Calculated properties

With r2SCAN, we obtain for tetragonal LiNbMoO6 (P-4, tetragonal) a density of 4.78 g/cm³, an energy above competing phases of 5 meV/atom and a cohesive energy of 5.90 eV/atom. With r2SCAN, we obtain for trigonal Na2Ga2O(BO3)2 (P312, trigonal) a density of 3.32 g/cm³ and a cohesive energy of 5.37 eV/atom. Calculations on NiGaV3Se8 (R3m) with r2SCAN yield a density of 5.61 g/cm³, an energy above competing phases of 5 meV/atom and a cohesive energy of 4.00 eV/atom. With r2SCAN, we obtain for trigonal LiFePdF6 (P-31c, trigonal) a density of 4.52 g/cm³, an energy above competing phases of -15 meV/atom and a cohesive energy of 4.09 eV/atom. With r2SCAN, we obtain for CaMg2FeH8 (P-3m1) a density of 2.42 g/cm³, an energy above competing phases of 6 meV/atom and a cohesive energy of 2.82 eV/atom. With r2SCAN+rVV10, we obtain for trigonal La2PCl2 (P-3m1, trigonal) a density of 4.41 g/cm³, an energy above competing phases of 0 meV/atom, a cohesive energy of 5.27 eV/atom and a states at Fermi level of 0.33 per eV per atom. Calculations on tetragonal Ca3CoB (P4/nmm, tetragonal) with r2SCAN yield a density of 2.38 g/cm³, an energy above competing phases of 23 meV/atom, a cohesive energy of 3.60 eV/atom and a states at Fermi level of 0.48 per eV per atom. Calculations on monoclinic SrBiMn2O6 (P2_1/m, monoclinic) with r2SCAN+U yield a density of 7.24 g/cm³, an energy above competing phases of 14 meV/atom and a states at Fermi level of 0.13 per eV per atom. With PBE, we obtain for tetragonal ThIrAs (I4_1md, tetragonal) a density of 12.79 g/cm³, a cohesive energy of 6.58 eV/atom and a states at Fermi level of 0.62 per eV per atom. Calculations on tetragonal Ac2NiCoO6 (P4/mmm, tetragonal) with r2SCAN yield a density of 9.35 g/cm³, an energy above competing phases of 11 meV/atom, a cohesive energy of 5.86 eV/atom and a states at Fermi level of 0.10 per eV per atom. With PBE, we obtain for hexagonal MoFeP (P-62m, hexagonal) a density of 8.29 g/cm³, an energy above competing phases of 37 meV/atom, a cohesive energy of 5.48 eV/atom and a states at Fermi level of 0.99 per eV per atom. Calculations on rhombohedral CdTi(BO3)2 (R-3, rhombohedral) with r2SCAN yield a density of 4.57 g/cm³, an energy above competing phases of -11 meV/atom and a cohesive energy of 6.10 eV/atom. Calculations on trigonal La2MgPtGe2 (P3m1, trigonal) with PBE yield a density of 7.29 g/cm³, an energy above competing phases of 32 meV/atom, a cohesive energy of 4.68 eV/atom and a states at Fermi level of 0.13 per eV per atom. Calculations on cubic Cs2PbTeO6 (Fm-3m, cubic) with r2SCAN+rVV10 yield a density of 7.57 g/cm³, an energy above competing phases of 173 meV/atom, a cohesive energy of 3.67 eV/atom and a states at Fermi level of 0.55 per eV per atom. With PBE, we obtain for orthorhombic CuSiNS (Pca2_1, orthorhombic) a density of 3.95 g/cm³, an energy above competing phases of 83 meV/atom and a cohesive energy of 4.70 eV/atom. Calculations on Na2FeIO6 (P-31c) with r2SCAN yield a density of 4.37 g/cm³, an energy above competing phases of 24 meV/atom and a cohesive energy of 3.74 eV/atom.